Sr2Ca6Ir (Fm-3m), (111) surface, 13.0 Å film; optB88-vdW (remark: doubtful); DOS near E_F (about ±0.2 eV): 0.595 states/eV per atom
GdScGe(100) surface (I4/mmm), 6.3 Å thick; HSE12s; DOS near E_F (about ±0.2 eV): 0.544 states/eV per atom; near-E_F spin polarization: 43.59 %; maximum atom-resolved spin moment: 7.496 μ_B